Formula & Symmetry & Case & Theory & Remark & Result \\
\hline
alpha-aluminum(III) oxide & No. 167 & H in an interstitial position adjacent to a Ca atom occupying an Al lattice site (H(i)–Ca(Al)), charge +1, spin 1/2, about C1 symmetry, nucleus: O with 4 Al at 1.87 to 2.24 Å and 1 O at 2.10 Å, with the most spin & DFT-HSE06 & - & isotropic ¹⁷O HFCC -62.5 MHz; uniaxial hyperfine constant b of the oxygen-17 nucleus (A∥ = a + 2b) -89.7 MHz; ¹⁷O NQCC -9.10 MHz; electric field gradient asymmetry parameter 0.36; N↑ − N↓ in the atom's Voronoi cell 0.545 electrons; local s-channel spin population (PAW-sphere projection) 0.012 electrons \\
monoclinic hafnium(IV) oxide & No. 14 & Ir in an interstitial position (Ir(i)), charge 0, spin 1/2, about C1 symmetry, nucleus: O with 3 Hf at 2.13 to 2.22 Å and 1 Ir at 2.15 Å, 2.15 Å from the atom with the most spin & DD-PBE0 on HSE06 geometries & this charge is never the stable one & isotropic ¹⁷O HFCC -45.3 MHz; uniaxial hyperfine constant b of the oxygen-17 nucleus (A∥ = a + 2b) -21.7 MHz; ¹⁷O NQCC -3.67 MHz; N↑ − N↓ in the atom's Voronoi cell 0.127 electrons \\